DFT results

GeI2/PtSe2 heterobilayer; HSE06 with r²SCAN's spin-orbit shift; calculated energy gap of PtSe2 1.74 eV; calculated energy gap of GeI2 2.66 eV